DFT results

Calculations on trirutile Ta2VO6 (double counting: following, bands: r2scan, kelvin: 600, wavelength: 633) with r2SCAN+DMFT at 600 K with no U on the anions yield a gap of the paramagnet in DMFT's optics of 2.0 eV, a reflectance at 633 nm by DMFT of 18 %, an absorption coefficient at 633 nm by DMFT of 0.0 per μm, a photon energy at which an insulator's absorption reaches 5 per μm by DMFT of 2.3 eV and a solar absorptance of an insulator's 200 nm film by DMFT of 24 %.

With DFT (r2SCAN), we obtain for CaPt2AuB (I4mm, no. 107) a phonon-limited resistivity at 300 K of 26.2 μΩ cm.